Calculated properties

compound	system	theory	R(Co-O) in the transition-state geometry, new bond [Å]	R(C-Hf) in the transition-state geometry, new bond [Å]	TS bond length of the Co–C bond that is cleaved [Å]	lower bound on the magnitude of the imaginary frequency at the transition state [cm^-1]
bare monoclinic HfO₂(1̄11)	reaction CCTBA → CO* + C11H10Co2O5* (dissociative adsorption), surface supercell of 1.31 nm²	r2SCAN+rVV10	2.21	2.89	1.86	317